## Rb5NaH6 in P-62m
LDA results
formation enthalpy: -0.24 eV/atom

## ordered Hg0.5Zn0.5SnTe2 in C2/m
r²SCAN results
formation enthalpy: -0.20 eV/atom

## Hf2TiNbN4 in P2/m
TM results
formation enthalpy: -1.68 eV/atom

## HfSe2BrCl in P1
r²SCAN results
remark: doubtful: it includes the strain energy of another functional's geometry
formation enthalpy: -1.40 eV/atom

## ordered In0.4Ga0.4Al0.2P in R3m
r2SCAN+D3(BJ)+SOC results
formation enthalpy: -0.46 eV/atom

## LiHSe in Amm2
rev-vdW-DF2 results
formation enthalpy: -0.57 eV/atom

## Ti3Si in Pm-3m
MS-B86bl results
formation enthalpy: -0.42 eV/atom

## Ti4RhCu3 in P4mm
GGA-PBEsol results
formation enthalpy: -0.26 eV/atom